At the SevenNet-0 (machine-learned potential) level, BaSrMgSi2O7 (P2_1, no. 4) shows an atomic volume of 15 Å³/atom.
At the r²SCAN+D3(BJ) level, a sheet of MgB2F8 (C2/m) (2 layers) shows an ionization potential (IP) of 11.0 eV.
At the GGA-PBEsol level, the L21 HfNi2Sn(110) surface (6.6 Å film) shows a density of electronic states g(E) within roughly 0.2 eV on either side of the Fermi level of 0.812 states/eV per atom.
According to HSE, the ordered Hf1.5Zr0.5CSn(11-20) surface (P3m1, no. 156) (5.0 Å film) has a work function Φ of 3.4 eV.
According to r²SCAN+rVV10, a substitutional vanadium impurity at the Hf site in HfFe4Al (F-43m, no. 216) (1 in 4) (remark: doubtful) has a density of electronic states g(E) within roughly 0.4 eV on either side of the Fermi level of 0.629 states/eV per atom, a spin polarization around the Fermi energy of -9.13 %, a total spin moment per cell of 29.07 μ_B and a largest atomic spin magnetic moment of 2.312 μ_B.
According to PET-OMat-S (machine-learned potential), Li2HgBr4 (I-4, no. 82) has a bulk elastic modulus of 11 GPa.
According to HSE, a substitutional W impurity at the Ir site (W_Ir) (site 1 of 2) in TaIr (Pmma, no. 51) (1 in 12) has a density of electronic states g(E) within roughly 0.4 eV on either side of the Fermi level of 0.578 states/eV per atom.
At the r²SCAN level, Li substituting for Pd (site 1 of 3) in Mg2Pd8Zn (P4/mmm) (1 in 32) shows a lattice parameter a of 3.971 Å, a lattice parameter c of 10.81 Å, a ⟨d⟩ from the doped site to its 12 NNs of 2.760 Å and a per-atom volume change ΔV/V0 of -0.223 %.
At the GGA-PBEsol level, the wolframite-type gallium tantalate(001) surface (12.4 Å film) shows an ionization potential (IP) of 6.9 eV.
According to r²SCAN, the (110) surface of Ir2PtNiAl4 (P4mm) (6.2 Å film) has a mean nearest-neighbour (NN) spacing of 2.526 Å, a separation of the film's two opposite outermost atomic planes of 4.481 Å and a shortest nearest-neighbor distance of 2.394 Å.
At the GGA-PBEsol level, the (010) surface of TaRhGe (Pnma) (3.8 Å film) shows a surface energy of 2.2 J/m².
At the HSEsol level, the CuSn2(111) surface (Fm-3m, no. 225) (11.1 Å film) shows a calculated E_gap of 0.0 eV.
According to LDA, a neutral vacant Zr site (Va_Zr) (site 2 of 3) in ordered Zr0.875Ti0.125N (P4/mmm, no. 123) (32-atom cell, from the pure elements) (remark: doubtful: it includes the strain energy of another functional's geometry) has a ΔEf of 4.5 eV.
According to GGA-PBEsol, the RhPSe(001) surface (P2_13, no. 198) (11.6 Å film) has an EA of 4.9 eV.
According to HSE, a substitutional Ba impurity at the Cs site (Ba_Cs) (14-fold site) in Cs5CuAs2 (R-3m, no. 166) (1 in 20) (remark: doubtful) has a calculated widest gap in the density of states around EF of 0.546 eV and a calculated ε(lowest unoccupied) − ε(highest occupied) of 0.271 eV.
At the rSCAN level, a substitutional vanadium impurity at the Ag site in chalcopyrite silver aluminum diselenide (25% V) shows a calculated widest gap in the density of states around EF of 1.061 eV and a calculated ε(lowest unoccupied) − ε(highest occupied) of 0.000 eV. As measured, undoped AgAlSe2 (chalcopyrite, I-42d) has a band gap of 2.55 eV.
According to LDA, neutral antisite Cu on the Al sublattice (Cu_Al) (next to 3 Cu) in Y3CuAl3 (P-1, no. 2) (28-atom cell, from the pure elements) (remark: doubtful: it includes the strain energy of another functional's geometry) has a ΔEf of 1.0 eV.
According to HISS, the Ca6PdAu5(010) surface (Cmmm, no. 65) (22.6 Å film) has a work function Φ of 2.9 eV.
According to r²SCAN, the (001) surface of FeSeS (P213) (5.5 Å film) has a calculated E_gap of 0.8 eV.
According to r²SCAN, a substitutional Bi impurity at the As site (Bi_As) (4-fold site) in Ca2MgRh4As3 (P-4m2, no. 115) (1 in 12) has an energy of substitution of 0.2 eV.
According to optPBE-vdW, a 2D sheet of platinum diselenide (PtSe2) has an ionization potential (IP) of 5.9 eV.
At the r²SCAN+rVV10 level, a neutral vacant In site (Va_In) (site 8 of 8) in a sheet of ordered InSe0.75S0.25 (32-atom cell) (remark: doubtful) shows an EA of 5.9 eV.
According to LDA, a substitutional Fe impurity at the Ru site (Fe_Ru) in Heusler NbRu2Al (1 in 16) (remark: doubtful: it includes the strain energy of another functional's geometry) has an energy of substitution of 0.4 eV.
At the HSE level, a 2D sheet of ordered MoSe1.6Te0.4 shows an EA of 3.6 eV.